First-principles data

one F atom replacing one O atom in a-InGaZnO₄ at a reduced density of 5.53 g/cm³, O site with Ga–O = 1.83 Å, Zn–O = 1.98, 2.49 Å and In–O = 2.16 Å before defect formation by HSE06 (relaxed in HSE06) (remark: a learned potential made the glass; not checked against measurements; one site in one model) -> Fermi level, counted upwards from the conduction band minimum, at which the ion takes two electrons and parts into a neutral O vacancy and a distant ion (charge +1) 0.54 eV